First-principles data

monoclinic V₄Ir (C2/m, monoclinic) / r²SCAN (remark: without LO-TO splitting) / ω_max(Γ) 318 cm^-1
Pb2SSe (C2/m), -3% biaxial strain in the (001) plane / PET-OMAD-S (machine-learned potential) (remark: without LO-TO splitting) / ω_max(Γ) 207 cm^-1